r2SCAN+D3(BJ)-ATM predicts that Pt2SnO6 (space group C2/m) has an average volume per atom of 12 Å^3/atom.

r2SCAN+rVV10 gives Au2NiMo (space group P4mm) an average volume per atom of 15 Å^3/atom.

r²SCAN gives VAlGa2Mg2S6Se2 (space group Cm) an average volume per atom of 23 Å^3/atom.

PBEsol gives MnFe4 (space group R-3m) an average volume per atom of 11 Å^3/atom.

PBEsol predicts that Rh12ZrHfSc2 (space group I4/mmm) has an average volume per atom of 15 Å^3/atom.

PBEsol predicts that TaTiAlO6 (space group P42nm) has an average volume per atom of 10 Å^3/atom.

r²SCAN predicts that VMoIr10 (space group Imm2) has an average volume per atom of 14 Å^3/atom.

PET-OMat-S (machine-learned potential) predicts that Sc5SeS5 (space group P-1) has an average volume per atom of 20 Å^3/atom.

PBEsol gives Hf6MnAsP (space group P-6) an average volume per atom of 18 Å^3/atom.

PBEsol predicts that Pb2TiSnO6 (space group I4mm) has an average volume per atom of 13 Å^3/atom.

PET-OMat-S (machine-learned potential) predicts that Ta8V (space group I4/mmm) has an average volume per atom of 18 Å^3/atom.

r²SCAN gives Ta8Nb (space group I4/mmm) an average volume per atom of 18 Å^3/atom.